Calculated properties

Task: estimate the DFT (r2SCAN) result for a dilute Y solute in beta-V2N (P-31m).
Answer: heat of solution of Y on V's site 1.78 eV, heat of solution of Y on V's site at saturation 3.02 eV, change of volume by one atom of Y on V's site 11.4 Å³ and binding energy of Y on V's site with a vacancy 0.55 eV